Computed values

At the GGA-PBEsol level, zinc-blende ZnS (+1% biaxial strain in the (001) plane) shows a calculated smallest direct gap of 2.002 eV. Experiment gives unstrained ZnS (zincblende, F-43m) a band gap of 3.66 eV (300 K).
According to GFN1-xTB (tight binding), cubic aluminum arsenide (+2.25% uniaxial strain along [111], other dimensions held) has an energy relative to the unstrained cell of 3.877 meV/atom and a uniaxial stress, positive in tension of 2.527 GPa.